According to PBE, the neutral zinc vacancy (V_Zn) in spinel zinc indate (28-atom host supercell) has a total spin moment m_s of the cell of 2 μB and a highest spin moment of any atom of 0.390 μB.
At the HSE06 level, Sn2SeO3 [R-3m] shows a calculated max. energy gap near E_F of 2.709 eV and a calculated occupied-unoccupied gap of 2.709 eV.
At the LDA level, a neutral yttrium-on-silver antisite defect (Y_Ag) in intermetallic AgY [Pm3̄m] (32-site supercell, μ_Y at the Y-rich limit) (remark: doubtful: it includes the strain energy of another functional's geometry) shows a formation energy of 0.7 eV.
According to LDA, the calcium beryllium zinc germanide CaBeZnGe₂ [P4/nmm] has a cell parameter a of 4.041 Å, a c of 9.937 Å, a ρ of 5.315 g cm⁻³, a mean nearest-neighbour (NN) spacing of 2.476 Å and a minimum nearest-neighbour distance of 2.219 Å.
At the rev-vdW-DF2 level, the (100) surface of marcasite-type ruthenium ditelluride [Pnnm] (5.3 Å thick layer) shows a workfunction of 4.1 eV.
At the PBEsol level, carbon incorporated on the nitrogen sublattice (C_N) (next to 6 Sc) in scandium indium nitride Sc₄InN₅ [C2/m] (1/15 substitution) shows a cell parameter a of 10.55 Å, a lattice parameter b of 3.202 Å, a c of 7.814 Å, an average distance from the impurity site to the 6 nearest atoms of 2.272 Å and a relative change in volume per atom of 0.743 %.
According to PET-OMat-S (machine-learned potential), the (110) surface of B2 NiAl [Pm-3m] (4.0 Å film) has a surface formation energy of 1.6 J/m².
According to SevenNet-0 (machine-learned potential), a neutral nitrogen-on-carbon antisite defect (N_C) in ZrNbCN [P4/mmm] (pure-element reservoirs, 32-atom supercell) has a formation energy of -1.3 eV.